Calculated properties

At the r2SCAN level, monoclinic AgPdF<sub>4</sub> [#14] shows a shear modulus of 18.1 GPa, a Young's modulus of 49.5 GPa, a Poisson ratio of 0.36, a density of 5.95 g/cm³, a hydrostatic bulk modulus of 54.6 GPa and a universal anisotropy index of 1.8.
At the GW (G0W0 from r²SCAN) level, hexagonal Mg<sub>3</sub>(BO<sub>3</sub>)F<sub>3</sub> [#176] shows a computed least direct gap of 9.64 eV, a quasiparticle weight at valence top of 0.82 and a quasiparticle weight at conduction bottom of 0.89.
At the r2SCAN level, C15 HfW<sub>2</sub> shows an interband ε2 (0.5 eV) of 13, an interband ε2 (0.75 eV) of 15, an interband ε2 (1 eV) of 29, an interband ε2 (1.25 eV) of 29, an interband ε2 (1.5 eV) of 30 and an interband ε2 (2 eV) of 33.
At the r2SCAN level, cubic TiNb<sub>15</sub> [#221] shows an energy of formation of 0.01 eV per atom.
According to r2SCAN, orthorhombic WPt<sub>5</sub> [#65] has an elastic constant (C11) of 374 GPa, an elastic constant (C12) of 241 GPa, an elastic constant (C13) of 219 GPa, an elastic constant (C22) of 371 GPa, an elastic constant (C23) of 230 GPa and an elastic constant (C33) of 364 GPa.
At the r2SCAN level, Zr2RhCu [Amm2] shows an absorption of a small sphere in water (400 to 700 nm) of 15 μm²/μm³ and an absorption of a small sphere in water (700 to 1350 nm) of 4.9 μm²/μm³.
According to r2SCAN, tetragonal SrMnAsF [#129] has a distance to the next valence band of its spin of 0.00 eV.
According to r2SCAN, orthorhombic Sr<sub>3</sub>Ag<sub>2</sub>Ga<sub>9</sub> [#71] has a mean Bader basin volume (Sr) of 18.4 Å³, a mean Bader basin volume (Ag) of 22.1 Å³ and a mean Bader basin volume (Ga) of 21.4 Å³.
According to r²SCAN+U+rVV10, triclinic Cr(NH<sub>3</sub>)<sub>4</sub>(OH)Cl<sub>2</sub>·2H<sub>2</sub>O [#2] has a mean electron mass of 8.60 electron masses.
According to r2SCAN, tetragonal SrRhIrGa2 [P4/nmm] has a nearest neighbours (Rh–Ga) of 2.49 Å, a nearest neighbours (Ir–Ga) of 2.52 Å and a nearest neighbours (Sr–Rh) of 3.26 Å.
At the r2SCAN level, monoclinic Rh<sub>3</sub>PdSn<sub>4</sub> [#6] shows a states at the Fermi level of 0.41 per eV per atom.
According to r2SCAN, tetragonal La<sub>5</sub>Ag<sub>4</sub>In [#123] has a bulk modulus of 54 GPa.
According to r2SCAN, monoclinic MnNi<sub>4</sub>Sn [#12] has a states at Fermi level with spin-orbit coupling of 0.51 per eV per atom.
At the r2SCAN level, tetragonal SrY<sub>4</sub>Ag<sub>5</sub> [#123] shows a states at the Fermi level per eV per atom of its element (Sr 4d) of 0.71, a states at the Fermi level per eV per atom of its element (Y 4d) of 0.85 and a states at the Fermi level per eV per atom of its element (Ag 4d) of 0.054.
According to r²SCAN+rVV10, monoclinic IrTe<sub>5</sub> [#12] has a computed band gap with spin-orbit coupling of 0.00 eV.
At the r2SCAN level, monoclinic CaMoN<sub>3</sub> [#12] shows a bulk over shear modulus of 2.15, a longitudinal sound speed of 6.59 km/s, a transverse sound speed of 3.53 km/s, a mean sound speed of 3.94 km/s, a Debye temperature of 487 K and a minimum lattice thermal conductivity of 1.3 W/(m K).
At the r2SCAN level, monoclinic Pt<sub>7</sub>Al<sub>3</sub> [#12] shows a mean Bader charge (Pt) of -0.95 e and a mean Bader charge (Al) of 2.22 e.
According to r2SCAN, orthorhombic Ag<sub>2</sub>Au<sub>4</sub>Ga<sub>3</sub> [#64] has a unscreened plasma energy of free electrons of 5.33 eV, a least unscreened plasma energy over polarisations of 4.98 eV, a plasmonic quality −ε1/ε2 at 633 nm of 1.1, a sunlight absorbed by an opaque piece of 24 %, a daylight through a 10 nm film of 27 % and a width of hyperbolic range of 0.00 eV.
At the HSE06 level, monoclinic Ag<sub>2</sub>NiInF<sub>8</sub> [#10] shows a computed least direct gap of 0.33 eV.
According to r²SCAN+rVV10, CaErInCl6 [P-31c] has a hole mass (in the ab plane) of 1.2 m_e and a hole mass (along c) of 0.87 m_e.
According to r2SCAN, monoclinic Pt<sub>11</sub>Al<sub>5</sub> [#10] (remark: metallic, and in good metals electrons carry most of the heat) has a bulk over shear modulus of 2.46, a longitudinal sound speed of 4.71 km/s, a transverse sound speed of 2.42 km/s, a mean sound speed of 2.71 km/s, a Debye temperature of 330 K and a minimum lattice thermal conductivity of 0.89 W/(m K).
According to r2SCAN, monoclinic Cu<sub>2</sub>PtO<sub>5</sub> [#15] has a computed band gap with spin-orbit coupling of 0.00 eV.
According to r²SCAN+U+rVV10, cubic Na<sub>6</sub>NiI<sub>8</sub> [#225] has a mean Bader basin volume (Na) of 10.0 Å³, a mean Bader basin volume (Ni) of 13.3 Å³ and a mean Bader basin volume (I) of 52.4 Å³.
At the r2SCAN level, tetragonal Ir<sub>2</sub>SnSi<sub>2</sub> [#139] shows a colour CIELAB (L*) of 77, a colour CIELAB (a*) of 2, a colour CIELAB (b*) of 6 and a colour CIELAB (C*) of 7.